| crystal | case | method | remark | result |
|---|---|---|---|---|
| the reaction CH4* → CH3* + H* on Al/Sc-terminated Al3Sc(111) | - | RPBE//rev-vdW-DF2 | - | forward activation barrier from the adsorbed reactant 1.56 eV; TS energy vs. gas-phase reactant 1.65 eV |
| gas-phase silylation Si(CH3)3(N(CH3)2) + Si2H6 → CH3N(CH3)Si(CH3)2SiH3 + SiH3CH3 | - | PBE0-D3(BJ)//ωB97X-D3(BJ) | not checked against measurements | ΔH‡(298 K) relative to separated reactants on the singlet surface 313.4 kJ mol⁻¹ |
| H_i in a-Ga-Zn-O (Ga:Zn = 5:1) | averaged over 3 sites with the hydroxyl O coordinated by 2 Ga and 1 Zn, E_F at the CBM, referenced to ½H2 | DFT-HSE06 | a learned potential made the glass; not checked against measurements | formation energy in charge state +1 0.23 eV |
| bond-breaking step that turns adsorbed CHNH into adsorbed HCN plus hydrogen adatom on Co/Si-terminated CoSi2(110) | - | rev-vdW-DF2 | not checked against measurements | ΔE of reaction with adsorbates at infinite separation 0.56 eV |